| Crystal | Symmetry | Theory | Result |
|---|---|---|---|
| calcium carbonate | Cmcm, no. 63 | an optimally tuned hybrid (PBE-based) | theoretical Eg,dir − Eg,fund (OT hybrid functional) 0.24 eV; tuned fraction of short-range exact exchange 36.6 %; spread Ω of the Wannier function used in the optimal tuning 1.49 Å² |
| NbLuCa2O6 | R3, no. 146 | r²SCANh | net spin moment 0.00 μB/atom |